## amorphous mixed oxide of indium, gallium and zinc in the atomic proportions 1:1:4, Zn atom (neighbours O at 1.93, 1.96 and 2.01 Å; H at 1.75 Å; nearest metal Ga at 2.94 Å; 1.75 Å from the defect) at an O vacancy holding one H (charge 0; as H on metal; the missing O was bonded to 1 Ga and 2 Zn; nearest metals Ga at 1.9 Å, Zn at 2.0 Å, Zn at 2.3 Å, In at 2.8 Å and Zn at 3.5 Å)
LAK on r2SCAN geometries results
remark: not checked against measurements; a learned potential made the glass; it may ionize in a larger cell; the isotropic part lacks core polarization; this form is never the stable one in HSE06
⁶⁷Zn isotropic hf coupling: 9.3 MHz
⁶⁷Zn hyperfine coupling Axx (smallest-magnitude principal value): 8.3 MHz
intermediate-magnitude principal component of the zinc-67 hyperfine interaction: 8.8 MHz
⁶⁷Zn HFC tensor principal value of greatest magnitude: 10.8 MHz

## amorphous InGaZnO4 of low density (4.75 g/cm³), Zn atom (neighbours O at 1.94, 1.99, 2.00 and 2.02 Å; nearest metal Zn at 2.83 Å; 3.67 Å from the defect) at an O vacancy (charge +1; the missing O was bonded to 2 In and 1 Zn; nearest metals In at 2.1 Å, Zn at 2.4 Å, Zn at 2.8 Å, Zn at 3.7 Å and Ga at 4.0 Å)
LAK on r2SCAN geometries results
remark: not checked against measurements; a learned potential made the glass; the isotropic part lacks core polarization; this form is never the stable one in HSE06
⁶⁷Zn isotropic hf coupling: 10.7 MHz
⁶⁷Zn hyperfine coupling Axx (smallest-magnitude principal value): 10.0 MHz
intermediate-magnitude principal component of the zinc-67 hyperfine interaction: 10.3 MHz
⁶⁷Zn HFC tensor principal value of greatest magnitude: 11.9 MHz